Computed values

wurtzite AlN (P63mc), As on Al's site, charge -3, spin 1/2, about C1 symmetry, nucleus: As with 1 N at 2.01 Å and 2 Al at 2.52 to 2.58 Å, part of the defect and with the most spin by DD-PBE0 on HSE06 geometries (remark: this charge is never the stable one) → quadrupole coupling eQVzz/h of ⁷⁵As -330 MHz, net spin on the atom (in its Voronoi cell) 0.457 electrons
bond scission in adsorbed CH3C(O)CHC(CH2)O yielding CH2C(O)CHC(CH2)O* + H* on the Ni/Si termination of NiSi(010) (Miller indices for b < a < c) by rev-vdW-DF2 → C-H distance in the transition state (breaking bond) 1.60 Å, magnitude of the transition state's imaginary frequency (rigid slab) 921 cm-1, net Bader charge on the adsorbate in the transition state -2.12 e, zero-point correction to the forward barrier -0.16 eV
α-cristobalite SiO2(101) with 4.9 single silanols per nm², N atom (in C8H22HfN3; bonded to 2 C and Hf; one of 2 alike) of the adsorbed product of the step O-Hf(NEt2)3* + NH3 → O-Hf(NH2)(NEt2)2* + HNEt2 (earlier: Hf(NEt2)4 binds at O-H and loses NEt2 as HNEt2), coverage 0.61 per nm² by PBEsol ΔSCF on r2SCAN+rVV10 geometries (remark: its lab check passed, but had no case like this; the product may have lower forms) → core-level N 1s binding energy (from the vacuum level of the adsorbate-free surface, calibrated to one measured line) 402.89 eV
polar orthorhombic (Pca21) ZrO2 with Gd on 6.25% of the cation sites, Ge on 3.12% of the cation sites and compensating vacancies on 1.56% of the O sites, stress-free, one quasi-random Zr29Gd2GeO63 cell, lowest unconstrained path found for polarization reversal in 32 formula units by r2SCAN (remark: not checked against measurements; its saddle is one of uniform reversal) → switching barrier 25.4 meV per formula unit